First-principles data

Calculations on an O vacancy with added 2 H near the interface of amorphous ZrO2 on amorphous Al2O3 (0.1 Å into the amorphous Al2O3 from interface 1) with HISS (remark: one site in one model; a metastable level in HSE06; the glass itself may hold the carrier; the passivant doesn't stay bonded at the defect; the same calculation in HSE06 missed its lab check) yield an ε(+3/+2) − E_VBM, a-ZrO2 of 0.96 eV.